Simulation summary

1. TaWRe2P4 [Amm2]: r²SCAN computed band gap 0.0 eV
2. NbNiAl2 [I-4m2], +3% biaxial strain in the (001) plane: LDA (remark: without LO-TO splitting) top optical phonon 376 cm-1
3. Sm7V6Al7 intermetallic [P-3m1, no. 164]: PBE volume 21 Å³/atom
4. S2 Se4 Sn3, 2D sheet, +1.6% in-plane biaxial strain: optB88-vdW (remark: doubtful) mean electron mass 0.36 m_e
5. HfSnS2Se2 [P3m1], -1.5% biaxial strain in the (0001) plane: PBE computed band gap 0.5 eV
6. hafnium vanadium oxide HfVO4 [Pc, no. 7], -1% (001) biaxial strain: r²SCAN longest distance from O to its first shell of neighbours 2.268 Å, strain normal to the (001) plane 0.894 %
7. zirconium vanadium carbide ZrVC2 [R-3m, no. 166]: PBEsol density of states within about 0.2 eV of the Fermi level 0.454 states/eV per atom, mean Fermi velocity 3.952 10⁵ m/s
8. ScLuO3 [R-3c]: PBEsol (remark: doubtful: it includes the strain energy of another functional's geometry) energy of formation -3.4 eV/atom
9. hexagonal Laves phase YRu2: SevenNet-0 (machine-learned potential) energy of formation -0.3 eV/atom
10. PdAu6CuIn2 intermetallic [P3m1, no. 156]: r²SCAN (remark: doubtful) density of states within about 0.2 eV of the Fermi level 0.331 states/eV per atom
11. RhPt2Ni [P3m1]: r²SCAN density 16.19 g/cm³, mean distance to the nearest neighbour 2.601 Å, lattice constant a 2.728 Å, lattice constant c 8.778 Å, mean distance from the Rh site to its 12 nearest neighbours 2.691 Å
12. lutetium scandium sulfide Lu3ScS4 [Pm-3m, no. 221]: LDA (remark: doubtful) density of states within about 0.2 eV of the Fermi level 0.430 states/eV per atom